Calculated properties

Q: What does PBEsol give for CuCaCl6 [R-3] (remark: doubtful: the average over energy may be far from the value at the Fermi level itself, and can even change the other way)?
A: The density of electronic states g(E) within roughly 0.2 eV on either side of the Fermi level is 0.881 states/eV per atom and the spin polarization near EF is 26.68 %.

Task: estimate the PBEsol result for Al4N2AsSb [P3m1] (20 GPa).
Answer: density of electronic states g(E) within roughly 0.2 eV on either side of the Fermi level 0.239 states/eV per atom